First-principles data

Cr3V2 (I4/mmm), -3% (001) biaxial strain / PET-OMat-S (machine-learned potential) / strain energy Es 30.77 meV per atom / average in-plane normal stress (+ tensile, − compressive) -14.21 GPa
RhCoRu2Ni2 (Cm) / PBEsol / average DOS within approximately ±0.4 eV of the Fermi level 1.436 states/eV per atom / spin polarisation in the vicinity of the Fermi level -7.22 % / maximum site-projected spin moment 1.363 Bohr magnetons